| Crystal | Space group | System | Theory | Remark | Result |
|---|---|---|---|---|---|
| Hf3NbO8 | Cmmm | -1% uniaxial strain along [001] | PBEsol | doubtful: a missing or small moment may come from starting with too little spin, or none | D(E) averaged from about 0.4 eV below to about 0.4 eV above E_F 0.403 states/eV per atom |
| V4Pd5Pt3 | C2 | - | PBEsol | - | D(E) averaged from about 0.4 eV below to about 0.4 eV above E_F 0.784 states/eV per atom |
| MoNiB2 | Pnma, orthorhombic | - | SG4 | - | D(E) averaged from about 0.4 eV below to about 0.4 eV above E_F 0.286 states/eV per atom |
| Heusler HfCo2Sn | - | - | WC | - | D(E) averaged from about 0.4 eV below to about 0.4 eV above E_F 0.528 states/eV per atom; spin polarization near the Fermi level -12.39 %; maximum atom-resolved spin moment 1.000 Bohr magnetons |
| Cr5B3 | I4/mcm | +1.5% biaxial strain in the (001) plane, other dimensions held | PBEsol | - | D(E) averaged from about 0.4 eV below to about 0.4 eV above E_F 0.830 states/eV per atom; energy relative to the unstrained structure 9.171 meV/atom; mean in-plane stress (negative in compression) 10.58 GPa |
| Ti2Pt3S3Se7 | P3m1, trigonal | 4 GPa | OFR2 | - | D(E) averaged from about 0.4 eV below to about 0.4 eV above E_F 0.290 states/eV per atom |
| Mg3Cu2Zn2P4 | P-3m1, trigonal | -2.4% uniaxial deformation along [11-20], cell otherwise fixed | AM05 | - | D(E) averaged from about 0.4 eV below to about 0.4 eV above E_F 0.070 states/eV per atom |
| Sr3Ag2Zn2P4 | P-3m1, trigonal | biaxial ε_∥ = -1.2%, (10-10) plane | vdW-DF-cx | - | D(E) averaged from about 0.4 eV below to about 0.4 eV above E_F 0.081 states/eV per atom |
| Zr10NbW | P-1, triclinic | - | PBEsol | - | D(E) averaged from about 0.4 eV below to about 0.4 eV above E_F 1.418 states/eV per atom; VRH shear modulus G 31.93 GPa; E_VRH 86.64 GPa; Poisson's ratio ν_H in the Hill approximation 0.357; isotropic aggregate V_P 4.286 km s⁻¹; polycrystalline transverse sound velocity 2.023 km s⁻¹ |
| PtPd15 | P-6m2, hexagonal | - | HSE06 | - | D(E) averaged from about 0.4 eV below to about 0.4 eV above E_F 1.394 states/eV per atom |
| V2Co3NiSi6 | R3m | - | mBEEF | - | D(E) averaged from about 0.4 eV below to about 0.4 eV above E_F 0.405 states/eV per atom |
| MnFe4Pt3Pd4 | Pmmm | +4.5% shear strain between [100] and [010] | v2-sregTM | not the ground state | D(E) averaged from about 0.4 eV below to about 0.4 eV above E_F 0.783 states/eV per atom; spin polarization near the Fermi level -46.64 %; maximum atom-resolved spin moment 3.711 Bohr magnetons |